First-principles data

| compound | symmetry | theory | result | experimental value |
|---|---|---|---|---|
| Ir2Pt | Immm, #71 | DFT-r2SCAN | ρ 21.94 g/cm³; average nearest-neighbor distance 2.718 Å; lattice constant a 2.757 Å; b-axis length 3.867 Å; unit-cell parameter c 8.227 Å; mean distance d_avg of the 12 nearest atoms from the Pt site 2.749 Å | - |
| Sr2In2PAs | P-6m2 | DFT-r2SCAN | ρ 4.944 g/cm³; average nearest-neighbor distance 2.979 Å; lattice constant a 4.712 Å; unit-cell parameter c 8.923 Å; mean distance d_avg of the 3 nearest atoms from the In site 2.720 Å | - |
| ordered Ca2Mg0.5Zn0.5PAs | Cm, #8 | DFT-r2SCAN | ρ 3.236 g/cm³; average nearest-neighbor distance 2.673 Å; lattice constant a 15.77 Å; b-axis length 4.163 Å; unit-cell parameter c 7.219 Å; interaxial angle β in the conventional cell 90.98 deg | - |
| IrB (iridium monoboride) | Pnma, #62 | DFT-PBEsol | ρ 15.18 g/cm³; average nearest-neighbor distance 2.096 Å; lattice constant a 5.754 Å; b-axis length 3.830 Å; unit-cell parameter c 4.031 Å; d_min(Ir–any atom) 2.096 Å | - |
| OsSbS | P21/c | DFT-r2SCAN | ρ 10.21 g/cm³; average nearest-neighbor distance 2.424 Å; lattice constant a 6.243 Å; b-axis length 6.164 Å; unit-cell parameter c 6.252 Å; interaxial angle β in the conventional cell 111.5 deg | density = 10.35 g/cm³ (arsenopyrite type, 298 K, X-ray density) |
| NaTe | P-1 | DFT-HSE06 | ρ 3.517 g/cm³; average nearest-neighbor distance 2.981 Å; lattice constant a 5.275 Å; b-axis length 5.468 Å; unit-cell parameter c 6.124 Å; Te-site bond distance averaged over the first neighbor shell 2.832 Å | - |
| B3AlAsSb3 | P3m1 | DFT-r2SCAN | ρ 5.342 g/cm³; average nearest-neighbor distance 2.265 Å; lattice constant a 3.743 Å; unit-cell parameter c 12.80 Å; mean distance d_avg of the 4 nearest atoms from the B site 2.265 Å | - |
| Na3TaSSe3 | R3m, #160 | DFT-r2SCAN | ρ 2.445 g/cm³; average nearest-neighbor distance 2.527 Å; lattice constant a 9.859 Å; unit-cell parameter c 12.56 Å; mean distance d_avg of the 4 nearest atoms from the Na site 2.906 Å | - |
| TiRu2 | P-6m2, #187 | DFT-PBEsol | ρ 9.836 g/cm³; average nearest-neighbor distance 2.615 Å; lattice constant a 2.762 Å; unit-cell parameter c 12.78 Å; mean distance d_avg of the 12 nearest atoms from the Ti site 2.724 Å | - |
| Nb6MoZn | I4/mmm, #139 | DFT-r2SCAN | ρ 8.627 g/cm³; average nearest-neighbor distance 2.815 Å; lattice constant a 4.623 Å; unit-cell parameter c 12.95 Å; mean distance d_avg of the 8 nearest atoms from the Mo site 2.809 Å | - |
| WCu6Sn | P4/mmm, #123 | DFT-r2SCAN | ρ 10.62 g/cm³; average nearest-neighbor distance 2.568 Å; lattice constant a 4.158 Å; unit-cell parameter c 6.180 Å; mean distance d_avg of the 12 nearest atoms from the Cu site 2.707 Å | - |
| Ba2LaAu | P4/mmm, #123 | DFT-r2SCAN | ρ 6.199 g/cm³; average nearest-neighbor distance 3.539 Å; lattice constant a 3.954 Å; unit-cell parameter c 10.46 Å; mean distance d_avg of the 12 nearest atoms from the La site 4.198 Å | - |